First-principles data

1. NaZn3GaS5 (P212121, no. 19): r²SCAN+rVV10 mean atomic volume 20 Å³/atom
2. CuTi32N16 (P-4m2, no. 115), spin-restricted: r2SCAN mean atomic volume 13 Å³/atom
3. KSr4P2OI (I4/mcm): a learned potential, on a structure that the potential relaxed and DFT didn't mean atomic volume of the structure optimised with a machine-learned potential and not with DFT 29.39 Å³/atom, MLFF formation energy E_form of the MLFF-optimised structure without DFT re-optimisation -1.612 eV per atom, MLP-predicted formation energy with respect to competing phases for a structure relaxed by the MLP only, without DFT 150 meV atom⁻¹
4. NbSiP (C2/m, no. 12): r2SCAN net magnetic moment μ 0.0 μ_B/atom
5. SrNdGaO4 (Pna21, no. 33): r2SCAN (remark: or more) largest principal effective mass of holes 50 m_0
6. Ba3ZnGa (Cmcm, no. 63): r²SCAN+rVV10 surface energy of the most stable facet and termination 0.27 J m⁻², work function of the most stable termination of the lowest-energy surface 2.57 eV
7. K2SiTeO6 (R3): r²SCAN+rVV10 mean atomic volume 13 Å³/atom
8. Cs4Zr9N12 (P-1, no. 2): r²SCAN+rVV10 heat of formation -1.5 eV per atom
9. BeNiAl4O8 (P63mc, no. 186): r²SCAN+U volumetric mass density 4.09 g/cm³, signed distance to the hull of all other phases (positive above) 3 meV atom⁻¹
10. chalcopyrite AgAlSe2 (I-42d), (110) surface: r2SCAN surface formation energy 0.4 J m⁻²
11. LaNiN3 (C2/m, no. 12), (40-1) surface, spin-restricted: r2SCAN surface formation energy 0.5 J m⁻²
12. In3P3Se4S8 (C2, no. 5): HSE06+D3 calculated E_gap 2.9 eV
13. Nb3WSe8 (Cm): r²SCAN+rVV10 (remark: the magnetic order is undecided) net magnetic moment μ 0.1 μ_B/atom
14. BiSbP6 (P213): r2SCAN heat of formation 0.1 eV per atom
15. Ba2Pd3Ag14 (R-3m, no. 166): r2SCAN G-modulus 27 GPa, Young's modulus 73 GPa
16. Ta8Si4BiSb3 (I422, no. 97): r2SCAN net magnetic moment μ 0.0 μ_B/atom